Simulation summary

Na2Se3 [Pnma] by HSE06 -> computed band gap 1.4 eV
Ca2LaYSe4 [P2/m] by HSE06 -> computed band gap 0.0 eV
Tl₂SrNpBr₈ [P2/m] by HSE06 -> computed band gap 2.0 eV
sodium tetrachlorobismuthate [C2/c] by HSE06 -> computed band gap 4.8 eV
C₁₀H₁₂O₄ [P2₁] by r2SCAN+rVV10 -> computed band gap 5.6 eV
K₂AuAsS₄ [P2₁/m] by r2SCAN+rVV10 -> computed band gap 1.1 eV
Cs₃Ca₄F₁₂ [Im-3m] by HSE06 -> computed band gap 0.0 eV
LiSrTeI [R-3m] by HSE06 -> computed band gap 3.5 eV
AuIn4S3 [Pmmn] by HSE06 -> computed band gap 0.0 eV
LiAlPo2 [I-42d] by HSE06 -> computed band gap 2.0 eV
BaLa(BO₃)₂ [C2/c] by HSE06 -> computed band gap 0.0 eV
K₂Na₂Gd₄Nb₂O₁₃ [C2/c] by r²SCAN -> computed band gap 4.3 eV